Simulation summary

| Compound | Space group | System | Method | Remark | Result |
|---|---|---|---|---|---|
| a-InGaZnO4 (cooling rate 270 K/ps) | - | Ga atom (bonded to 4 O at 1.82 to 1.89 Å) (the higher in coupling of 2 such), no defects, quench #8 | LAK on r2SCAN geometries | such values missed their lab check; a learned potential made the glass | quadrupole interaction constant C_Q of the ⁷¹Ga nucleus 20.2 MHz |
| TiN(111), with a full layer of O in the places of the next N, and H on one O in three, carrying the product of O-H* + MoCl5 → O-MoCl4* + HCl | - | reaction MoCl4* + H2 → MoHCl3* + HCl, 0.93 nm² surface unit cell, gas-phase pressure of 10 Pa | transition-state theory on optB88-vdW//r2SCAN+rVV10 | not checked against measurements; a higher saddle may lie on the way; an unconfirmed saddle; from a constrained structure, not a true saddle; the precursor's own reaction is doubtful | decadic logarithm of the reaction probability per incident molecule at 250 °C -11.9 |
| a Se vacancy with added H near the interface of amorphous HfO2 on monolayer WSe2 | - | 1.6 Å into the monolayer WSe2 from interface 1 | HSE06+D3(BJ) | one site in one model; not checked against measurements | passivation reaction energy (negative if exothermic) exchanging atoms with H2 molecules (Fermi level at mid-gap of monolayer WSe2) -0.43 eV |
| disordered RuO2 layer on Ru(0001), with 3.8 OH per nm² (a model of ruthenium's native oxide) | - | reaction [C4H12NSi]* + Ru(tmm)(CO)3 → [C4H12NSi]Ru(tmm)(CO)2* + CO (Ru(tmm)(CO)3 = tricarbonyl(trimethylenemethane)ruthenium) at a full inhibitor layer of bis(dimethylamino)dimethylsilane (bound by SiMe2(NMe2)2 + H* → SiC4H12N* + C2H7N; 1.9 per nm²), less one molecule per cell,, 1.57 nm² cell | rev-vdW-DF2//r2SCAN+rVV10 | not checked against measurements; an unconfirmed saddle; its electronic state is in doubt; one patch of a glass that a learned potential made | transition-state energy relative to the separated reactants 1.34 eV; transition-state energy relative to the adsorbed state 2.02 eV |
| the reaction WF5* → WF4* + F* on Si-terminated tetragonal WSi2(112) | - | - | optB88-vdW//rev-vdW-DF2 | the same calculation in rev-vdW-DF2 missed its lab check; further bonds break past the saddle | activation energy from the adsorbed reactant 0.06 eV |
| the gas-phase reaction Ir(EtCp)(chd) → Ir(CH3)(chd) + cyclo[C(CH2)CHCHCHCH] | - | chd: 1,3-cyclohexadiene | rev-vdW-DF2//PBE0-D3(BJ) | the same calculation in ωB97M-V missed its lab check on main-group barriers; the saddle lies below the separated products | transition-state enthalpy relative to reactants at 298 K, one step 281.2 kJ mol⁻¹ |
| gas-phase dissociative electron attachment e⁻ + IrCp(py) → Ir(py)⁻ (as loosely held pieces) + Cp | - | py: pyridine | ωB97M-V//ωB97X-D3(BJ) | not checked against measurements; a ground state's spin is unsure | thermochemical threshold at 0 K 4.58 eV |
| perovskite-phase SrTiO3 with 1 gallium and 1 niobium co-substituted for titanium in every 4 formula units | - | most stable configuration found, fully relaxed, P4 symmetry, pseudocubic a ≤ b ≤ c | DFT-PBEsol | not checked against measurements | a 3.892 Å; cell length b 3.892 Å; length of lattice vector c 3.950 Å; volume per formula unit 59.82 Å3; average inter-octahedral bond angle at the shared anions 171.3 deg |
| POF3 on Rh(111) | - | - | detailed balance with unit sticking on optB88-vdW//rev-vdW-DF2 | the same calculation in rev-vdW-DF2 missed its lab check on binding energies; some starts fell apart, so it may be short-lived | base-10 logarithm of the desorption rate constant in s⁻¹ at 200 °C 11.7; base-10 logarithm of the desorption rate constant in s⁻¹ at 300 °C 12.5; base-10 logarithm of the desorption rate constant in s⁻¹ at 400 °C 13.1 |
| Cu | Fm-3m, No. 225 | random distribution of interstitial oxygen, concentration of 5.8 per 100 host sites | r2SCAN on PBEsol geometries | - | approximate Cu share of the projected DOS at the Fermi level 95 %; approximate O share of the projected DOS at the Fermi level 5 % |
| organosilicate glass (SiCOH) in porous form (methyl:Si = 2:3, cell formula Si27C18O45H54) | - | reaction Si-O + H2 → Si-H + H-O of one molecule with one Si-O bond, in the transition state, for a 1.62 Å bond chosen as representative, where the Si under attack is bound to 3 O and 1 C and the departing O to 2 Si at 139° to the bond | r2SCAN+rVV10 | the glass is a bond-switching model | q_Bader(attacked Si) 3.07 e; partial charge (Bader) on the leaving O -1.54 e; q_Bader(attacking H of the molecule) -0.64 e; AIM charge on the hydrogen atom being transferred 0.60 e |
| bimolecular oxidative-addition reaction between Rh(CH2CHCH2)(CO)2(g) and HCl(g) producing RhH(CH2CHCH2)Cl(CO)2(g) | - | - | ωB97X-D3(BJ) | - | entropy of activation at 298 K and 1 bar (singlet pathway, from separated reactants) -144.3 J/(mol K); ΔZPE‡ (singlet, relative to separated reactants) 2.8 kJ mol⁻¹ |
| bare 4H-SiC(11-20) | - | recoil ejection of C from the surface, T = 0 K, cell area A = 1.07 nm², outward recoil ⊥ surface, outermost C bound to 3 substrate Si atoms | r2SCAN molecular dynamics | not checked against measurements; from the kinematics of one elastic head-on hit from behind, so not a sputtering threshold | incident He ion energy Ei at which T_max reaches the recoil threshold 14.2 eV; incident Ne ion energy Ei at which T_max reaches the recoil threshold 11.4 eV; incident Ar ion energy Ei at which T_max reaches the recoil threshold 15.0 eV; incident Kr ion energy Ei at which T_max reaches the recoil threshold 24.4 eV; incident Xe ion energy Ei at which T_max reaches the recoil threshold 34.8 eV; electron energy at which the maximum energy transfer T_max equals the threshold recoil energy 55.5 keV |
| conversion of adsorbed CH3NC(CH3)NC and adsorbed oxygen into adsorbed CH2NC(CH3)NC and adsorbed OH on Ir(111) | - | - | rev-vdW-DF2 | not checked against measurements | surface reaction energy ΔE, each adsorbate in its own cell -0.14 eV |
| wurtzite AlN | P6_3mc, No. 186 | silicon–vacancy defect pair (Si_Al–Va_Al), ground-state structure at each charge state q | DFT-HSE06 | not checked against measurements | ΔE_form at ε_vol = -1.5% (hydrostatic), q = -1, EF at VBM 13 meV; ΔE_form at ε_vol = +1.5% (hydrostatic), q = -1, EF at VBM -27 meV; ΔE_form (-2% biaxial strain, (001) plane, q = -1, EF at VBM) 192 meV; ΔE_form (+2% biaxial strain, (001) plane, q = -1, EF at VBM) -343 meV; strain-induced shift in formation energy for the lowest-energy defect orientation, uniaxial stress along [100], -1% strain, q = -1, EF = E_VBM 19 meV; strain-induced shift in formation energy for the lowest-energy defect orientation, uniaxial stress along [100], +1% strain, q = -1, EF = E_VBM -77 meV |
| one N atom replacing one O atom in amorphous Ga-Zn oxide (Ga:Zn atomic ratio 5:1) | - | O site originally coordinated by two Ga at 1.80 and 1.83 Å and one Zn at 2.03 Å | DFT-r2SCAN | a learned potential made the glass; not checked against measurements, and a related check on crystals missed; one site in one model | incorporation energy of ½N2 into the O vacancy (initial charge 0, final charge -1, Fermi energy at the CBM, negative if exothermic) 0.47 eV; incorporation energy of ½N2 into the O vacancy (initial charge +2, final charge -1, Fermi energy at the CBM, negative if exothermic) -0.91 eV |
| gaseous In(SiH3)⁺ | - | doublet, cation of: (silyl)indium | ωB97X-D3(BJ) | - | distance between the indium and silicon atoms 2.760 Å |
| neutral V–O bond hydrolysis in VO(OH)2–OVO(OH)2 (V2O5 cluster model) in water | - | extra explicit H2O: 3, medium: pure water, reaction: hydrolysis | ωB97M-V/SMD//B3LYP-D4 | this method missed its lab check; includes the metal's uptake of water; the metal may hold too few waters; forms with a further bridge, which can be much lower, were left out | Gibbs free energy of association of the separated reactants into the reactant complex at 25 °C 26.4 kJ mol⁻¹; Gibbs energy of the activated complex for vanadium–oxygen bond rupture minus that of the isolated reactants at 25 °C 67.3 kJ mol⁻¹; Gibbs energy ΔG of the post-reactive complex relative to the reactants at infinite separation (25 °C) 42.4 kJ mol⁻¹ |
| gas-phase abstraction Ir(EtCp)(chd) + OH → Ir(cyclo[C(CHCH3)CHCHCHCH])(chd) + H2O | - | chd: 1,3-cyclohexadiene | ωB97M-V//ωB97X-D3(BJ) | this method missed its lab check on transition metals' reaction enthalpies | molar reaction enthalpy ΔrH at T = 298 K -110.8 kJ mol⁻¹; reaction free energy ΔG at 100 °C and 1 bar -117.6 kJ mol⁻¹; reaction free energy ΔG at 200 °C and 1 bar -119.3 kJ mol⁻¹; reaction free energy ΔG at 300 °C and 1 bar -121.0 kJ mol⁻¹; reaction free energy ΔG at 400 °C and 1 bar -122.7 kJ mol⁻¹ |
| second TS of Si-N bond scission by the NH2O⁻ ion in aqueous solution (Si(NHSiH3)2(OH)-NHSiH3 cluster model of silicon nitride) | - | 3 further explicit waters, etchant at 1 mol/L, associative path; at this point: H transfer | ωB97M-V/SMD//B3LYP-D4 | - | Wiberg bond order between the central Si and the leaving N 0.50; IAO-derived charge of the silicon center 1.72 e; leaving-nitrogen IAO charge -1.03 e |
| aqueous conversion of [In(SO3)(H2O)5]⁺ (pentagonal bipyramidal, singlet, ligand bound by 2 O) to [In(SO3)(H2O)4]⁺ (octahedral, singlet, ligand bound by 2 O) | - | balanced by liquid water; ligand, in any protonation state: sulfite | r2SCAN-D4/SMD//B3LYP-D4 with no outer waters | not checked against measurements | standard Gibbs free energy change at 25 °C 5.0 kJ mol⁻¹ |
| W-substitutional Pt in freestanding ML 2H-WSe2 | - | - | dielectric-dependent range-separated hybrid r2SCAN | a charge is only barely stable | charge state with the lowest formation energy at midgap EF 0.00 e; largest stable q (signed) 1 e; minimum stable defect charge q_min -2 e |
| non-crystalline In–Ga–Zn oxide with [In]:[Ga]:[Zn] = 2:1:2 | - | Zn atom (bonded to 5 O; to 4 O without the defect; 2.63 Å from the defect) at interstitial H (charge -1; as a hydroxyl; nearest metals Zn at 2.3 Å, Ga at 2.5 Å, Ga at 2.5 Å, Zn at 2.6 Å and Zn at 2.8 Å) | LAK on r2SCAN geometries | such values missed their lab check; a learned potential made the glass; metals trap two of the electrons, and in HSE06 such forms are almost never as stable as charge +1 | zinc-67 quadrupolar coupling C_Q 14.7 MHz |
| an intermediate of the gas-phase ligand exchange IrF6 + SiH(CH3)3 → IrHF5 + SiF(CH3)3 | - | quartet, whose only reacting bonds are the old Ir-F and the new Si-F | r2SCAN-D4//ωB97X-D3(BJ) | not checked against measurements; strong spin-orbit coupling is left out | enthalpy relative to the separated reactants at 298 K -27.5 kJ mol⁻¹ |